First-principles data

According to optPBE-vdW, Ni2In (space group Pnma) has a density of states within about 0.4 eV of the Fermi level of 0.762 states/eV per atom.
At the WC level, Rb2NiF5 (space group P4/mmm) (spins ferromagnetic) shows a density of states within about 0.4 eV of the Fermi level of 0.212 states/eV per atom, a spin polarisation near the Fermi level of 11.20 % and a largest spin moment on one atom of 0.095 μB.
At the r²SCAN level, V6Ru7 (space group R-3m) (+1.5% uniaxial strain along [0001]) shows a density of states within about 0.4 eV of the Fermi level of 1.021 states/eV per atom, an energy relative to the unstrained cell of 2.457 meV/atom and a uniaxial stress, positive in tension of 4.470 GPa.
According to TPSS, Nb6MoPd (space group Fmmm) has a density of states within about 0.4 eV of the Fermi level of 0.870 states/eV per atom.